Computed values

Crystal  Symmetry  Theory  Remark  ΔEf [eV atom⁻¹]
ordered Hf0.25Zr0.75O2  P2  r2SCAN  doubtful: it includes the strain energy of another functional's geometry  -3.79
Pb2BiLiO6  P4/mmm  PBEsol  doubtful: it includes the strain energy of another functional's geometry  -0.91
Ti2SnO6  C222  PBEsol  -  -2.47
CoMnSiO4  Pnma  PBE+U  -  -2.34